Compound; Space group; Case; Method; Remark; Result
tetragonal TlY7N7; P4/mmm; -; r2SCAN meta-GGA; -; calculated energy band gap 0.00 eV
rhombohedral BiSc(BO3)2; R-3; -; r2SCAN meta-GGA; -; "shear modulus 64 GPa; Young's modulus 168 GPa"
tetragonal KInTe2; I4/mcm; -; r2SCAN+rVV10; -; incompressibility 22 GPa
LaOS; Cmce; -; the study of doping limits (r2SCAN, against HSE06's band edges); -; "p-type doping limit above the VBM -0.67 eV; n-type dopability limit below the conduction-band minimum (CBM) 0.91 eV"
monoclinic Ti2Cr2ZnSi7; C2/c; (130) surface; r2SCAN meta-GGA; -; surface energy γ 1.53 J/m2
Ti2VN3; Pnma; (101) surface; r2SCAN meta-GGA; -; surface energy γ 1.81 J/m2
tetragonal Ba24Co7O36(CO4); P-4m2; -; r2SCAN+U; -; formation energy from the elements -2.42 eV per atom
orthorhombic MgCuGa2; Cmcm; (131) surface; r2SCAN meta-GGA; -; surface energy γ 0.99 J/m2
triclinic NiPt17S36; P-1; -; HSE06+D3; -; mean atomic volume 17.9 A^3/atom
orthorhombic V2Si2O8(OH)2·H2O; P21212; -; r2SCAN+U+rVV10; -; mean atomic volume 10.5 A^3/atom
orthorhombic VMn8Si2B9; Cmcm; -; r2SCAN meta-GGA; the magnetic order is undecided; "highest magnetic moment on any atom 2.25 μ_B; J_s 0.96 T; E(lowest non-FM order) − E(FM) 1 meV per magnetic atom"
triclinic LiZn6Mo16TcO56; P1; -; r2SCAN meta-GGA; the magnetic order is undecided; magnetization M 0.03 Bohr magnetons per atom
tetragonal CrNb4V2SiO20; P-4; -; r2SCAN+rVV10; -; mean atomic volume 12.5 A^3/atom
Ti4Ta3Hg2B12; R-3m; -; r2SCAN meta-GGA; -; formation energy from the elements -0.83 eV per atom
monoclinic Nb3GaSi5; C2; -; r2SCAN meta-GGA; -; "shear modulus 140 GPa; Young's modulus 333 GPa"
Ni3GeBi; P-6m2; -; r2SCAN+rVV10; -; "ρ 10.47 g/cm³; E_coh 4.36 eV per atom; electronic density of states at the Fermi level N(E_F) 0.46 per eV per atom"
trigonal Ni4GeO6; P-3m1; -; r2SCAN+U; -; incompressibility 193 GPa
Aurivillius-phase Bi2W2O9; Pbcn; -; r2SCAN meta-GGA; -; "STH level depth 1.06 eV; energy gain upon hole self-trapping 0.37 eV"
tetragonal W2MoZn; P4/nmm; -; r2SCAN meta-GGA; -; mean atomic volume 15.5 A^3/atom
triclinic SrAg15CuCd7Ge8Se32; P1; -; HSEsol; -; magnetization M 0.00 Bohr magnetons per atom
monoclinic Cu2Ta4O11; C2/c; (10-1) surface; r2SCAN+U; -; surface energy γ 1.04 J/m2
LiSrCaMg2ScN4; P21/m; -; r2SCAN+U ΔSCF, scaled to measurement; -; est. first 4f-to-5d transition energy of Ce(III) in absorption 1.66 eV
monoclinic Ra3SnSi3Se; Cc; -; r2SCAN+rVV10; -; "shear modulus 21 GPa; Young's modulus 52 GPa"
orthorhombic YCu6Al6; Immm; -; r2SCAN meta-GGA; -; formation energy from the elements -0.39 eV per atom